Computed values

1. monoclinic zirconia (space group P2_1/c), substitutional Si on the Zr site adjacent to substitutional Ca on the Zr site, charge -1, spin 1/2, about C1 symmetry, nucleus: O with 3 Zr at 2.03 to 2.14 Å, 2.73 Å from the atom with the most spin: hybrid DFT (HSE06) (remark: this charge is never the stable one) site-projected net spin of p character (PAW sphere) 0.023 electrons
2. α-alumina (space group R-3c), substitutional Mg on the Al site adjacent to substitutional F on the O site, charge +1, spin 1/2, about C1 symmetry, nucleus: O with 4 Al at 1.87 to 2.03 Å, 2.49 Å from the atom with the most spin: hybrid DFT (HSE06) (remark: HSE06, which gave the structure, may spread the hole too far) site-projected net spin of p character (PAW sphere) 0.131 electrons